formula; theory; remark; thermodynamic threshold energy at 0 K [eV]
gas-phase dissociative ionization e⁻ + BBr3(OMe2) → BBr2(OMe2)⁺ + Br + 2 e⁻; CCSD(T)//ωB97X-D3(BJ); not checked against measurements; 9.38
the gas-phase dissociative ionization e⁻ + TiCpMe2 → TiMe2⁺ + Cp + 2 e⁻; PBE0-D3(BJ)//ωB97X-D3(BJ); not checked against measurements; 10.72
electron-induced dipolar dissociation of gaseous MoCl6 into Cl⁻ and MoCl5⁺; ωB97M-V//ωB97X-D3(BJ); not checked against measurements; 6.80
the gas-phase dissociative ionization e⁻ + B(CH2tBu)Cl2 → BCl2⁺ + CH2tBu + 2 e⁻; ωB97M-V//ωB97X-D3(BJ); not checked against measurements; 11.69
the gas-phase dissociative ionization e⁻ + HfPh(OMe)3 → Hf(OMe)3⁺ + Ph + 2 e⁻; PBE0-D3(BJ)//ωB97X-D3(BJ); not checked against measurements; 9.69
the gas-phase dissociative ionization e⁻ + LaHCl2 → LaHCl + Cl⁺ + 2 e⁻; ωB97M-V//ωB97X-D3(BJ); not checked against measurements; 18.40
gas-phase ion-pair formation e⁻ + SiMe3(SH) → SiMe3⁺ + SH⁻ + e⁻; B2GP-PLYP-D3(BJ)//ωB97X-D3(BJ); not checked against measurements; 7.97
gas-phase ion-pair formation e⁻ + SiMe2(NH2)2 → SiMe(NH2)2⁺ + CH3⁻ + e⁻; CCSD(T)//ωB97X-D3(BJ); not checked against measurements; 9.34